First-principles data

orthorhombic K2P3 (Fmmm)
functional: HSE
ε_∞: 4.62
refractive index: 2.15
optical birefringence: 0.401
normal-incidence reflectance below the band gap: 0.133
electronic dipole polarizability: 18.3 Å³ per formula unit

Sr5CaSe6 (C2/m)
functional: r2SCAN and r2SCAN+rVV10
ε_∞: 4.78
ε_ionic: 5.64
refractive index: 2.19
optical birefringence: 0.000
normal-incidence reflectance below the band gap: 0.139
electronic dipole polarizability: 47.4 Å³ per formula unit

tetragonal LaPd2F11 (I4/mcm)
functional: HSE
ε_∞: 2.85
refractive index: 1.69
optical birefringence: 0.061
normal-incidence reflectance below the band gap: 0.066
electronic dipole polarizability: 18.9 Å³ per formula unit

hexagonal BaFe4O7 (P63/m)
functional: HSE
ε_∞: 4.64
refractive index: 2.15
optical birefringence: 0.032
normal-incidence reflectance below the band gap: 0.134
electronic dipole polarizability: 20.9 Å³ per formula unit

monoclinic sodium cyanamide (Na2CN2) (C2/m)
functional: r²SCAN
ε_∞: 2.64
ε_ionic: 3.48
refractive index: 1.62
optical birefringence: 0.316
normal-incidence reflectance below the band gap: 0.057
electronic dipole polarizability: 5.38 Å³ per formula unit

orthorhombic KC3O3 (Fddd)
functional: HSE
ε_∞: 3.24
refractive index: 1.80
optical birefringence: 0.612
normal-incidence reflectance below the band gap: 0.082
electronic dipole polarizability: 10.2 Å³ per formula unit

BaPr2NiO5 (Immm)
functional: HSE
ε_∞: 4.25
refractive index: 2.06
optical birefringence: 0.047
normal-incidence reflectance below the band gap: 0.120
electronic dipole polarizability: 16.9 Å³ per formula unit

Sr3CrTi2O9 (C2/m)
functional: HSE
ε_∞: 5.49
refractive index: 2.34
optical birefringence: 0.112
normal-incidence reflectance below the band gap: 0.162
electronic dipole polarizability: 25.1 Å³ per formula unit

KMo2O2(PO4)(P2O7) (C2/c)
functional: HSE
ε_∞: 2.76
refractive index: 1.66
optical birefringence: 0.056
normal-incidence reflectance below the band gap: 0.062
electronic dipole polarizability: 24.0 Å³ per formula unit

rhombohedral KRhF6 (R-3)
functional: r2SCAN and HSE06
ε_∞: 2.55
ε_ionic: 3.18
refractive index: 1.60
optical birefringence: 0.022
normal-incidence reflectance below the band gap: 0.053
electronic dipole polarizability: 9.33 Å³ per formula unit

triclinic Mn3TeO8 (P1)
functional: r2SCAN+U and HSE06
ε_∞: 5.85
ε_ionic: 8.13
refractive index: 2.42
optical birefringence: 0.356
normal-incidence reflectance below the band gap: 0.172
electronic dipole polarizability: 18.3 Å³ per formula unit

monoclinic Mg3ZnO4 (Cm)
functional: HSE
ε_∞: 2.95
refractive index: 1.72
optical birefringence: 0.020
normal-incidence reflectance below the band gap: 0.070
electronic dipole polarizability: 8.88 Å³ per formula unit

monoclinic Li2Sn(OH)6·2H2O (P21/c)
functional: HSE
ε_∞: 2.49
refractive index: 1.58
optical birefringence: 0.024
normal-incidence reflectance below the band gap: 0.050
electronic dipole polarizability: 12.9 Å³ per formula unit

rhombohedral GeWF6 (R-3)
functional: r2SCAN+U and HSE06
remark: has imaginary modes
ε_∞: 2.78
ε_ionic: 31.1
refractive index: 1.67
optical birefringence: 0.057
normal-incidence reflectance below the band gap: 0.063
electronic dipole polarizability: 10.7 Å³ per formula unit

LaZnB5O10 (P21/c)
functional: r²SCAN
ε_∞: 3.23
ε_ionic: 6.40
refractive index: 1.80
optical birefringence: 0.045
normal-incidence reflectance below the band gap: 0.081
electronic dipole polarizability: 16.2 Å³ per formula unit

rhombohedral NiTi4(PO4)6 (R-3)
functional: r2SCAN+U and HSE06
ε_∞: 3.37
ε_ionic: 8.25
refractive index: 1.84
optical birefringence: 0.034
normal-incidence reflectance below the band gap: 0.087
electronic dipole polarizability: 45.9 Å³ per formula unit